amorphous Si<sub>44</sub>N<sub>62</sub>H<sub>26</sub> (a model of SiN:H at 20 at.% H concentration), one H2 molecule, at one cell's lowest site, centred 2.26 Å from the nearest atom of the undisturbed glass, closest contact H to H 2.25 Å, at rest; r²SCAN+rVV10 (remark: the glass is a bond-switching model); harmonic wavenumber of the guest with the glass held still (highest mode): 4310 cm-1; harmonic wavenumber of the guest with the glass held still (2nd highest mode): 410 cm-1; harmonic wavenumber of the guest with the glass held still (3rd highest mode): 240 cm-1; harmonic wavenumber of the guest with the glass held still (4th highest mode): 200 cm-1; harmonic wavenumber of the guest with the glass held still (5th highest mode): 120 cm-1